cuprous bromide (I41/amd, #141) was studied in PBE+D3(BJ), where its density equals 5.002 g/cm³, its mean distance to the nearest neighbour equals 2.264 Å, its lattice constant a equals 6.350 Å, its lattice constant c equals 9.448 Å and its mean distance from the Cu site to its 2 nearest neighbours equals 2.264 Å. Measurements on CuBr (F-43m) find a density of 5 g/cm³.

Within rev-vdW-DF2, BP (P-6m2) is found to have a density of 2.175 g/cm³, a mean distance to the nearest neighbour of 1.853 Å, a lattice constant a of 3.210 Å, a lattice constant c of 7.151 Å and a mean distance from the P site to its 3 nearest neighbours of 1.853 Å. In the lab, BP (cubic, F-43m) shows a density of 2.97 g/cm³ (theoretical density).

Within PBEsol, ZnN2O6 (Pa-3, #205) (-1.5% biaxial strain in the (110) plane) is found to have a density of 3.033 g/cm³, a mean distance to the nearest neighbour of 1.351 Å, a shortest distance from N to its first shell of neighbours of 1.257 Å, a longest distance from N to its first shell of neighbours of 1.260 Å and a strain normal to the (110) plane of 1.547 %.

Within PBEsol, ScGa2B3N6 (Cm, #8) is found to have a density of 4.695 g/cm³, a mean distance to the nearest neighbour of 1.664 Å, a lattice constant a of 10.64 Å, a lattice constant b of 2.909 Å, a lattice constant c of 7.120 Å and a β of the conventional cell of 105.0 °.